Calculated properties

r2SCAN molecular dynamics gives the recoil ejection of Cl from the surface of initially bare amorphous InGaZnO4, then modified (added HCl: 1.7 per nm²) (kick along the outward normal to the Cl atom, which has 1 Cl-Ga bond to the surface and lies 0.61 Å below the highest atom, 1.16 nm² cell at 0 K) (remark: not checked against measurements; a learned potential made the glass) an outward kinetic energy of escaped chlorine (estimated, 5.158 eV recoil) of 0.14 eV and an outward kinetic energy of escaped chlorine (estimated, 6.391 eV recoil) of 1.59 eV.

r2SCAN molecular dynamics predicts that the recoil ejection of Cl from the surface of monolayer of MoS2, then modified (added Cl: 2.9 per nm²) (kick along the outward normal to the Cl atom, which has 1 Cl-Mo bond to the surface and is outermost, 1.40 nm² cell at 0 K) (remark: not checked against measurements) has an outward kinetic energy of escaped chlorine (estimated, 3.439 eV recoil) of 0.14 eV and an outward kinetic energy of escaped chlorine (estimated, 4.769 eV recoil) of 1.49 eV.